DFT results

Within DFT-PBE, the (010) surface of CdHg2ZnS4 (Cm) (4.1 Å film) is found to have an average nearest-neighbor distance ⟨dNN⟩ of 2.388 Å, a film thickness measured between the outermost atomic centers of 2.779 Å and a smallest interatomic separation of 2.270 Å.
The (100) surface plane of Zr₄AgCu intermetallic (C2/m, no. 12) (5.7 Å film) was studied in DFT-PBEsol, where its average nearest-neighbor distance ⟨dNN⟩ equals 2.790 Å, its film thickness measured between the outermost atomic centers equals 3.343 Å and its smallest interatomic separation equals 2.771 Å.
Within DFT-PBEsol, a (11-20) film of Bi (about 9 Å thick, with Sb for the outermost Bi) is found to have an average nearest-neighbor distance ⟨dNN⟩ of 2.909 Å, a thickness excluding van der Waals radii of 6.363 Å and a dNN between a substituted site and the rest of the film of 2.984 Å.
The (100) surface plane of silver tin telluride Ag₂SnTe₃ (Imm2, no. 44) (6.8 Å film) was studied in DFT-PBEsol, where its average nearest-neighbor distance ⟨dNN⟩ equals 2.709 Å, its film thickness measured between the outermost atomic centers equals 5.129 Å and its smallest interatomic separation equals 2.685 Å.
Within DFT-PBEsol, the (100) surface plane of indium gallium aluminum phosphide In₃Ga₂AlP₆ (C2, no. 5) (6.0 Å film) is found to have an average nearest-neighbor distance ⟨dNN⟩ of 2.386 Å, a film thickness measured between the outermost atomic centers of 4.591 Å and a smallest interatomic separation of 2.321 Å.
The (0001) surface plane of alpha-quartz silicon dioxide (14.7 Å film) was studied in DFT-PBE (remark: doubtful), where its average nearest-neighbor distance ⟨dNN⟩ equals 1.619 Å.
The (110) surface plane of tungsten molybdenum nitride WMoN₂ (Pmm2, no. 25) (5.0 Å film) was studied in DFT-PBEsol, where its average nearest-neighbor distance ⟨dNN⟩ equals 2.064 Å, its film thickness measured between the outermost atomic centers equals 3.824 Å and its smallest interatomic separation equals 2.013 Å.
The (110) surface plane of Ge2 Li1 N3 (Cmc2₁, no. 36) (9.6 Å film) was studied in DFT (r2SCAN), where its average nearest-neighbor distance ⟨dNN⟩ equals 1.832 Å, its film thickness measured between the outermost atomic centers equals 8.054 Å and its smallest interatomic separation equals 1.751 Å.
The (11-20) surface plane of LaY intermetallic (P-6m2, no. 187) (7.2 Å film) was studied in DFT-PBEsol, where its average nearest-neighbor distance ⟨dNN⟩ equals 3.466 Å, its film thickness measured between the outermost atomic centers equals 5.561 Å and its smallest interatomic separation equals 3.447 Å.
The (110) surface plane of NaScPd₂ intermetallic (P4/mmm, no. 123) (6.8 Å film) was studied in DFT-PBE, where its average nearest-neighbor distance ⟨dNN⟩ equals 2.803 Å, its film thickness measured between the outermost atomic centers equals 5.088 Å and its smallest interatomic separation equals 2.633 Å.
The (010) surface plane of Ge1 N2 O1 Si1 (Cc, no. 9) (8.6 Å film) was studied in DFT-PBE, where its average nearest-neighbor distance ⟨dNN⟩ equals 1.694 Å, its film thickness measured between the outermost atomic centers equals 7.193 Å and its smallest interatomic separation equals 1.624 Å.
Within DFT-PBEsol, the (11-20) surface plane of MoRu intermetallic (P-6m2, no. 187) (8.2 Å film) is found to have an average nearest-neighbor distance ⟨dNN⟩ of 2.567 Å, a film thickness measured between the outermost atomic centers of 6.595 Å and a smallest interatomic separation of 2.529 Å.
The (111) surface plane of L12 AuPd₃ (4.5 Å film) was studied in DFT-PBEsol, where its average nearest-neighbor distance ⟨dNN⟩ equals 2.750 Å, its film thickness measured between the outermost atomic centers equals 2.405 Å and its smallest interatomic separation equals 2.742 Å.
The (001) surface plane of pseudobrookite-type magnesium dititanate (15.0 Å film) was studied in DFT-PBEsol, where its average nearest-neighbor distance ⟨dNN⟩ equals 1.856 Å, its film thickness measured between the outermost atomic centers equals 13.96 Å and its smallest interatomic separation equals 1.676 Å.
Within DFT-PBE, the (100) surface plane of Cd1 S1 Te4 Zn4 (Imm2, no. 44) (4.3 Å film) is found to have an average nearest-neighbor distance ⟨dNN⟩ of 2.499 Å, a film thickness measured between the outermost atomic centers of 3.338 Å and a smallest interatomic separation of 2.308 Å.
Within DFT-PBEsol, the (100) surface plane of θ-aluminium oxide (5.8 Å film) is found to have an average nearest-neighbor distance ⟨dNN⟩ of 1.796 Å, a film thickness measured between the outermost atomic centers of 3.925 Å and a smallest interatomic separation of 1.778 Å.